First-principles data

[GW (G0W0@PBE)] hexagonal magnesium telluride [No. 186], uniaxial strain ∥ [11-20]: +3%: calculated Eg = 3.6 eV [observed: unstrained MgTe (phase not stated): band gap = 3.49 eV]